Calculations on C26H28N4O2 [P2_1/c] with GW (G0W0@PBE) yield a theoretical minimum direct energy gap of 3.413 eV.

Calculations on Mo2TaS2Se4 [P3m1] with r²SCAN+D3(BJ) yield a formation enthalpy of -0.9 eV atom⁻¹.

With r²SCAN+rVV10, we obtain for PtSSe [P3m1] ((0001) biaxial strain, ε = -3%) a strain perpendicular to the (0001) plane of 6.813 %.

Calculations on intermetallic YAu4Cu2 [I4/mmm] with PET-OMAD-S (machine-learned potential) yield a bulk elastic modulus of 133 GPa.